According to DD-PBE0 on HSE06 geometries, N on O's site next to a vacancy of Al in θ-Al2O3 in C2/m (charge +3, spin 1/2, on the Al site with 4 O at a mean 1.77 Å and the O site with 3 Al at a mean 1.83 Å, about Cs symmetry, nucleus: O with 4 Al at 1.82 to 2.03 Å, 3.23 Å from the atom with the most spin) has an isotropic ¹⁷O HFCC of -2.21 MHz, an electron–nuclear dipolar coupling constant T for ¹⁷O (A∥ = A_iso + 2T) of -0.90 MHz, a ¹⁷O quadrupolar coupling constant CQ of -0.96 MHz and an integrated spin magnetization in the atom's Voronoi volume of 0.003 electrons.
According to r²SCAN ΔSCF on r²SCAN+rVV10 geometries, a C atom (in C8H11O2Si; bonded to 3 H and O; one of 2 alike) of the adsorbed product of the step O-H* + SiPh(OMe)3 → O-SiPh(OMe)2* + MeOH on hydroxylated monoclinic HfO2(-111), with 2.3 terminal OH and 2.3 bridging OH per nm² (coverage 0.76 per nm²) (remark: not checked against measurements; the product may have lower forms) has an initial-state part of the C 1s shift (relative to C bonded to 3 H and O in gaseous SiPh(OMe)3) of 0.19 eV.
According to rev-vdW-DF2, the band of the symmetric Hf-N stretch of NH2 bonded to Hf (one mode per cell) at the reacting site after the step N-H* + N-Hf(NH2)3* → (N)2Hf(NH2)2* + NH3 (earlier: HfCl4 binds at N-H and loses Cl as HCl, then NH3 replaces the grafted group's Cl with NH2, releasing HCl (three times)) on NH₂/H-terminated AlN(101̄0) (one NH₂ on each surface Al, one H on each surface N) (A_cell = 0.9 nm²) (remark: the product may have lower forms) has an average length of the stretching bonds of 2.076 Å.
At the DFT-HSE06 level, manganese on the boron site in c-boron nitride (charge -1, spin 5/2, about Td symmetry, nucleus: N with 4 B at 1.56 to 1.59 Å, 3.0 Å from the atom with the most spin, mean of 12 alike) shows an a_iso(¹⁴N) of 0.41 MHz, a ¹⁴N dipolar HFCC A_dip (A∥ = A_iso + 2A_dip) of 0.22 MHz, an e²Qq/h (¹⁴N) of -0.20 MHz, a quadrupolar asymmetry parameter ηQ of 0.87, an integrated spin magnetization in the atom's Voronoi volume of 0.007 electrons and a net s-electron spin within the atom's projector augmented-wave sphere of 0.001 electrons.
According to HSE06 at r²SCAN's lattice, aluminum on the scandium site adjacent to zirconium on the scandium site in cubic scandium(III) oxide in Ia3̄, No. 206 (defect charge 0, C1 point symmetry) has an average distance between the defect Al atom and 5 neighboring O atoms of 1.958 Å.
At the rev-vdW-DF2 on r²SCAN+rVV10 geometries level, one Re atom on suspended single-layer 1T-HfSe₂ with a closest-spaced pair of V_Se, one per face (remark: the same calculation in r2SCAN+rVV10 missed its lab check; may not be converged; the empty opening is metastable) shows an E_sheet + E_free atom − E_sheet+atom at the most stable site of 5.81 eV, an energy at the penetration transition state, referenced to the free atom of -4.87 eV, a most favourable site energy, adatom on the perfect sheet taken as zero of -1.58 eV and an ETS for penetration vs. adatom on the pristine sheet of -0.65 eV.
At the HSE06 ΔSCF on r²SCAN+rVV10 geometries level, an O atom (in a molecule with no bond to the surface; bonded to C and Hf) of intact adsorbed Hf(MeCp)2Me(OMe) on SiO₂(101) (α-cristobalite, OSiMe3: 2.4 nm⁻², OH: 2.4 nm⁻²) (surface coverage 0.61 nm⁻²) (remark: not checked against measurements; one of several forms of this termination) shows a core-level O 1s binding-energy shift (relative to O bonded to C and Hf in gaseous Hf(MeCp)2Me(OMe)) of -0.97 eV.
According to DFT-PBEsol, Cu diffusion along the coincidence interface of Ru(0001) with Ta-terminated WC-type TaN(0001) (16:13 lattice match, 13.9° rotation, strains of 2.2% and 2.2% in TaN) (remark: the same calculation in r2SCAN missed its lab check; an idealized interface; metastable, as the host can rebuild around the defect) has an E(Cu_Ru + V_Ru pair) − E(most stable Cu state there) of 1.60 eV.